DFT-r2SCAN gives the (101) surface of Ti5Mn4Cu (P4/mmm) (11.6 Å film) (remark: doubtful) a mean distance to the nearest neighbour of 2.583 Å, a distance between the film's outermost nuclei of 11.74 Å and a shortest distance between two atoms of 2.433 Å.
DFT-r2SCAN gives the (100) surface of MoRh2Cu (I4/mmm) (3.8 Å film) a mean distance to the nearest neighbour of 2.546 Å, a distance between the film's outermost nuclei of 2.353 Å and a shortest distance between two atoms of 2.523 Å.
DFT-PBEsol predicts that a (10$\bar{1}$1)-oriented slab of Ta$_6$Mo (~8 Å thick ({653} of the parent cubic lattice), outermost Ta replaced by V) has a mean distance to the nearest neighbour of 2.659 Å, a height between the outermost atoms of 7.083 Å and a distance from a replaced site to the nearest atom of the rest of the film of 2.495 Å.
r2SCAN+D3(BJ) predicts that a 2D slab of monoclinic W$_4$MoS$_7$Se$_3$ (Cm, No. 8) (1L) has a mean distance to the nearest neighbour of 2.426 Å, a height between the outermost atoms of 3.457 Å, a lattice constant a of 3.211 Å and a lattice constant b of 27.75 Å.
DFT-r2SCAN gives hexagonal Mg$_3$YSc$_3$ (0001) (P6$_3$/m, No. 176) (film thickness 10.5 Å) a mean distance to the nearest neighbour of 3.196 Å, a distance between the film's outermost nuclei of 8.155 Å and a shortest distance between two atoms of 3.155 Å.
DFT-r2SCAN gives tetragonal YAlSi (110) (I4$_1$md, No. 109) (film thickness 7.2 Å) a mean distance to the nearest neighbour of 2.608 Å, a distance between the film's outermost nuclei of 5.769 Å and a shortest distance between two atoms of 2.386 Å.
DFT-r2SCAN gives the (110) face of tetragonal vanadium monophosphide (VP) (I4$_1$md, No. 109) (film thickness 13.3 Å) a mean distance to the nearest neighbour of 2.336 Å, a distance between the film's outermost nuclei of 12.41 Å and a shortest distance between two atoms of 2.236 Å.
DFT-HSE06 gives orthorhombic ScAgSe$_2$ (001) (P2$_1$2$_1$2$_1$, No. 19) (film thickness 13.1 Å) a mean distance to the nearest neighbour of 2.636 Å, a distance between the film's outermost nuclei of 12.69 Å and a shortest distance between two atoms of 2.507 Å.
DFT-r2SCAN predicts that tetragonal BaPt$_4$In$_6$ (001) (I$\bar{4}$2m, No. 121) (film thickness 10.0 Å) has a mean distance to the nearest neighbour of 2.727 Å, a distance between the film's outermost nuclei of 9.195 Å and a shortest distance between two atoms of 2.604 Å.
r2SCAN+D3(BJ) gives a sheet of TaPtSe5 (Cmcm) (2 layers) a mean distance to the nearest neighbour of 2.528 Å, a height between the outermost atoms of 10.34 Å and a mean spacing of the layers of 6.308 Å.
DFT-PBEsol predicts that the (001) face of monoclinic yttrium disulfide (YS$_2$) (P2$_1$/c, No. 14) (film thickness 11.6 Å) has a mean distance to the nearest neighbour of 2.469 Å, a distance between the film's outermost nuclei of 10.09 Å and a shortest distance between two atoms of 2.153 Å.
DFT-PBEsol predicts that tetragonal AgCu$_4$ (101) (P4/nmm, No. 129) (film thickness 10.7 Å) has a mean distance to the nearest neighbour of 2.483 Å, a distance between the film's outermost nuclei of 9.862 Å and a shortest distance between two atoms of 2.417 Å.